With r2SCAN+rVV10, we obtain for InGaSe₃ [Cmc2₁] a mean atoms-in-molecules (AIM) charge on In of 1.25 e, a mean atoms-in-molecules (AIM) charge on Ga of 1.07 e and a mean atoms-in-molecules (AIM) charge on Se of -0.77 e. With r2SCAN, we obtain for Rb₂CuCl₂F₂ [Immm] a ΔH_f of -2.05 eV per atom. Calculations on Ba₂FeTiO₆ [P3m1] with r2SCAN+U yield a plasma frequency of 0.31 eV, a root-mean-square Fermi velocity of 0.53 ×10⁵ m/s, a resistivity–mean free path product (ρλ) of 336 ×10⁻¹⁶ Ω m², a lowest Drude plasma frequency of 0.05 eV, a maximum plasma energy ħω_p of 0.38 eV and a product of bulk resistivity and mean free path (ρ_0λ) along the optimal axis of 230 ×10⁻¹⁶ Ω m². Calculations on Ce₅P₄S [Immm] with r2SCAN yield a μ_0M_s of 0.23 T and a P(E_F) of 54 %. With r2SCAN, we obtain for Ba₂RhAuZn₆ [Fm-3m] a density of electronic states at ε_F of 0.40 per eV per atom. Calculations on MnFeNiSi [F-43m] with r2SCAN + spin-orbit coupling yield a spin magnetization of 1.31 T. Calculations on Li2Mn(CO3)(SO4) [P21/m] with r2SCAN+U yield a m_h at 5° to [001] of 18 m₀. With r2SCAN, we obtain for Ti₄FeIr₅ [P4/mmm] a mean Ti Bader volume of 8.8 Å^3, a mean Fe Bader volume of 10.1 Å^3 and a mean Ir Bader volume of 20.3 Å^3. With r2SCAN, we obtain for WC-type hafnium monosulfide [P-6m2] an interband imaginary permittivity ε″ at 0.5 eV of 16, an interband imaginary permittivity ε″ at 0.75 eV of 13, an interband imaginary permittivity ε″ at 1 eV of 13, an interband imaginary permittivity ε″ at 1.25 eV of 15, an interband imaginary permittivity ε″ at 1.5 eV of 17 and an interband imaginary permittivity ε″ at 2 eV of 22. With r2SCAN, we obtain for NbNiRh2 [P4/mmm] a bare intraband plasma frequency ħω_p of 4.44 eV, a lowest principal unscreened plasma frequency of 4.04 eV, a first (lowest) plasmon energy of 9.57 eV, an absorptance averaged over the solar spectrum in the opaque limit of 37 %, a visible transmittance T_vis at a film thickness of 10 nm of 8 % and a width of the hyperbolic region of 0.00 eV. Calculations on HfCuGaGe [P4/nmm] with r2SCAN yield a V_zz(Ge) of 13.3 ×10²¹ V/m², an electric field gradient asymmetry η at the germanium nucleus of 0.00, an abs(C_Q) for Ge of 63.0 MHz and a highest-frequency Ge NQR line of 10.5 MHz. Calculations on Ag₂GaAsSe₄ [I-4] with r2SCAN+rVV10 yield an energy spacing of the two uppermost valence bands of 0.64 eV. Calculations on LiMnPuO₆ [P-31c] with r2SCAN yield a μ_0M_s of 0.45 T. With r2SCAN, we obtain for Ta₂V₃Ir [P6₃/mmc] a product of resistivity and electron mean free path along the least favourable axis of 21.7 ×10⁻¹⁶ Ω m². Calculations on Ag₃Sn [Pm-3m] with r2SCAN yield an absorption cross section per particle volume (C_abs/V) for a small sphere immersed in water, 400 to 700 nm of 20 μm²/μm³ and an absorption cross section per particle volume (C_abs/V) for a small sphere immersed in water, 700 to 1350 nm of 2.2 μm²/μm³. With r2SCAN, we obtain for ScCo3B [Pm-3m] a Sc 3d electron count per atom (filled states) of 1.9, an E_F-referenced center of mass of the occupied Sc 3d partial DOS of -2.37 eV, a Co 3d electron count per atom (filled states) of 7.9, an E_F-referenced center of mass of the occupied Co 3d partial DOS of -2.14 eV, a B 2p electron count per atom (filled states) of 2.9 and an E_F-referenced center of mass of the occupied B 2p partial DOS of -4.50 eV. With r2SCAN, we obtain for Au2ZnBi [P21/m] an absorption cross section per particle volume (C_abs/V) for a small sphere immersed in water, 400 to 700 nm of 13 μm²/μm³ and an absorption cross section per particle volume (C_abs/V) for a small sphere immersed in water, 700 to 1350 nm of 3.3 μm²/μm³. With r2SCAN + spin-orbit coupling, we obtain for BiRuSe [P2₁/c] a valence-band spin splitting of 0.00 meV, an α (VB spin splitting) of 0.00 eV Å, a spin-splitting energy ΔE (CB) of 0.00 meV and a spin-splitting parameter α of the conduction band of 0.00 eV Å. Calculations on Sc₃Zn₃Al [Imm2] with r2SCAN yield a shear modulus of elasticity of 54.5 GPa, an E of 134 GPa, a transverse contraction ratio of 0.23, a theoretical density of 4.58 g/cm³, a hydrostatic bulk modulus of 79.5 GPa and an elastic anisotropy index Aᵁ of 0.47. With r2SCAN, we obtain for BaGa₂Sn₆ [P4/mmm] a spectral reflectance R(λ) at 450 nm of 76 %, a spectral reflectance R(λ) at 550 nm of 77 %, a spectral reflectance R(λ) at 633 nm of 76 % and a spectral reflectance R(λ) at 650 nm of 76 %. Calculations on Rb₂Y₂PaS₆ [C2/m] with r2SCAN+rVV10 yield a minimum protactinium–sulfur bond distance d_min of 2.74 Å, a minimum yttrium–sulfur bond distance d_min of 2.75 Å and a minimum rubidium–sulfur bond distance d_min of 3.33 Å. Calculations on BaPdPt [Imma] with r2SCAN yield a L* (CIELAB colour) of 79, a CIE a* of -6, a colour coordinate b* of 11 and a chroma C* of 13. Calculations on Ba₂CaCl₆ [Immm] with HSE06 yield a theoretical band gap of 6.54 eV. With r2SCAN, we obtain for Mo₂FeCo₃ [P6₃/mmc] a density of electronic states at ε_F of 1.03 per eV per atom. Calculations on C₁₀H₆F₄O₄ [P2₁/c] with r2SCAN + spin-orbit coupling yield a valence-band spin splitting of 0.00 meV, an α (VB spin splitting) of 0.00 eV Å, a spin-splitting energy ΔE (CB) of 0.00 meV and a spin-splitting parameter α of the conduction band of 0.00 eV Å. Calculations on C₈H₁₂N₂O₆ [P2₁/c] with r2SCAN+rVV10 yield a C 2p electron count per atom (filled states) of 2.4, a VBM-referenced center of mass of the occupied C 2p partial DOS of -5.45 eV, a H 1s electron count per atom (filled states) of 0.6, a VBM-referenced center of mass of the occupied H 1s partial DOS of -5.33 eV, an O 2p electron count per atom (filled states) of 4.5 and a VBM-referenced center of mass of the occupied O 2p partial DOS of -3.48 eV. Calculations on Sc5Co2Zn [I4/mcm] with r2SCAN yield a V_zz(Co) of -4.06 ×10²¹ V/m², an electric field gradient asymmetry η at the cobalt nucleus of 0.26, an abs(C_Q) for Co of 41.2 MHz, a highest-frequency Co NQR line of 8.78 MHz, a V_zz(Zn) of 1.43 ×10²¹ V/m² and an electric field gradient asymmetry η at the zinc nucleus of 0.34. Calculations on Sc₅Ni₄Ga [P4/mmm] with r2SCAN yield a density of electronic states at ε_F of 0.63 per eV per atom. With r2SCAN, we obtain for CaNi2In5 [Immm] a bare intraband plasma frequency ħω_p of 4.56 eV, a lowest principal unscreened plasma frequency of 4.14 eV, a first (lowest) plasmon energy of 11.83 eV, a −Re(ε)/Im(ε) at a wavelength of 633 nm of 0.28, an absorptance averaged over the solar spectrum in the opaque limit of 38 % and a visible transmittance T_vis at a film thickness of 10 nm of 24 %. Calculations on Hg₃AsSe₄Br [P6₃mc] with r2SCAN + spin-orbit coupling yield a valence-band spin splitting of 67 meV and a spin-splitting energy ΔE (CB) of 0.00 meV. Calculations on Li₃SmS₃ [R-3] with r2SCAN yield a volume per atom of 20.0 Å^3/atom. Calculations on C₁₂H₂₆S₂ [P-1] with r2SCAN+rVV10 yield a mean atoms-in-molecules (AIM) charge on C of 0.01 e, a mean atoms-in-molecules (AIM) charge on H of 0.00 e and a mean atoms-in-molecules (AIM) charge on S of -0.03 e.